At the r2SCAN+rVV10 level, niobium pentoxide [P21/m, #11] (at 600 K) shows a cutoff frequency for 50% of the phonon heat transport in 100 nm grains of 99 cm-1 and a cutoff frequency for 90% of the phonon heat transport in 100 nm grains of 615 cm-1.

At the DFT (r2SCAN) level, Na2ZrSe3 [C2/m] (at 300 K) shows a cutoff frequency for 50% of the phonon heat transport in 100 nm grains of 50 cm-1 and a cutoff frequency for 90% of the phonon heat transport in 100 nm grains of 121 cm-1.